First-principles data

[GGA-PBEsol] cerussite (PbCO3) (Pnma), (010) surface, 10.5 Å film: electron affinity = 3.4 eV
[r²SCAN] (11-20)-oriented AlAsInSb surface (P3m1), 8.6 Å film: electron affinity = 3.8 eV
[WC] phosphorus, antimony substitutional (Sb_{P}) in a sheet, 3.12% Sb (remark: doubtful): electron affinity = 4.2 eV
[r2SCAN+D3(BJ)-ATM] titanium vanadium oxide (TiVO4) (Cmmm), (1 0 0) face, 12.8 Å film: electron affinity = 5.9 eV